Computed values

| compound | symmetry | system | method | remark | result |
|---|---|---|---|---|---|
| Ta₅Pt | #65 | - | EAM (force field) | - | bulk modulus B 187 GPa |
| YBiO₄ | #15 | - | DFT-PBEsol | doubtful | average high-frequency dielectric constant 6.345; direction-averaged lattice contribution to the thermal conductivity at 300 K 4.167 W/mK; κl,avg (300 K, no isotope scattering) 4.168 W/mK; direction-averaged n(0) 2.519 |
| Sn₃PbS₃Se | #8 | - | DFT-PBEsol | - | arithmetic mean of the Voigt and Reuss shear moduli 31.13 GPa; modulus of elasticity (Hill average) 78.49 GPa; maximum phonon frequency at Γ (simulation cell) 211.4 cm⁻¹; Poisson's ratio (Voigt–Reuss–Hill average) 0.261; longitudinal sound speed in the polycrystalline material 3.943 km/s; shear sound speed (polycrystalline) 2.244 km/s |
| YAlCO | #186 | - | MS-B86bl | - | ΔHf -1.66 eV/atom |
| BaPtAs₂ | #63 | - | DFT-PBEsol | without LO-TO splitting | highest Γ-point phonon frequency 202 cm⁻¹ |
| GeSe₂ | #205 | on the lattice of PbSe2 | DFT-PBEsol | without LO-TO splitting | highest Γ-point phonon frequency 244 cm⁻¹ |
| Y₂NiAg | #38 | on the lattice of Y2PtAg | DFT-r2SCAN | - | density of states N(E) averaged over approximately EF ± 0.2 eV 0.675 states/eV per atom; mean magnitude of the group velocity on the Fermi surface 4.223 10⁵ m/s |
| Au₄ZnGe₂ | #123 | on the lattice of Rh4ZnGe2 | HSE03+SOC | - | calculated band-gap energy 0.00 eV |